parallel bilayer of InSe in AbbA AbbA stacking, under a vertical pressure of 8 GPa, sites lettered from the bottom, anions in capitals by rev-vdW-DF2 (remark: not checked against measurements; sensitive to the choice of valence shells) → energy (enthalpy) relative to AbbA BccB stacking 625.18 meV per unit cell, vdW gap d_vdW (atomic plane to atomic plane) 3.120 angstrom